Calculated properties

Crystal  Symmetry  Theory  Result
Cr3AlB4  No. 47  r2SCAN  field gradient Vzz (Al) -0.93 ×10²¹ V/m²; field gradient's asymmetry (Al) 0.04; quadrupole coupling size (Al) 3.31 MHz; highest NQR line (Al) 0.992 MHz
rammelsbergite (NiAs2)  No. 58  r2SCAN  colour CIELAB (L*) 81; colour CIELAB (a*) -1; colour CIELAB (b*) 0.00; colour CIELAB (C*) 1